Calculated properties

amorphous InGaZnO4 generated with a cooling rate of 270 K/ps, O atom (neighbours Ga at 1.84 Å (which has 4 O), Ga at 1.91 Å (4 O), Ga at 1.96 Å (4 O)), defect-free, quenched sample 3, 1 eV broadening, energy scale calibrated to ZnO's measured peak / LAK with a full core hole on r²SCAN geometries (remark: such values missed their lab check; a learned potential made the glass) / onset of the O K-edge absorption (where the cross-section reaches 0.25 Mb): 532.70 eV / centroid of the O K-edge absorption (over 528 to 548 eV): 538.58 eV / peak energy of the O K-edge absorption (1st of 2 peaks): 535.0 eV / peak energy of the O K-edge absorption (2nd of 2 peaks): 539.2 eV